Simulation summary

[r2SCAN+rVV10 with HSE06 band edges] RbCdCl3 in Pnma, Ag on Cd's site: emission FWHM at 300 K for electron capture in charge state 0 = 0.56 eV
[r2SCAN+rVV10 with HSE06 band edges] Mg3Te2Se in Cc, F on Se's site: emission FWHM at 300 K for hole capture in charge state 0 = 0.59 eV